DFT results

DFT (r2SCAN) predicts that the (110) surface of V2MoMn in F-43m (6.2 Å film) has a mean distance to the nearest neighbour of 2.495 Å, a distance between the film's outermost nuclei of 4.191 Å and a shortest distance between two atoms of 2.417 Å.
DFT (r2SCAN) gives the (001) surface of HgCd2 in I4/mmm (4.3 Å film) a mean distance to the nearest neighbour of 3.188 Å, a distance between the film's outermost nuclei of 3.169 Å and a shortest distance between two atoms of 3.169 Å.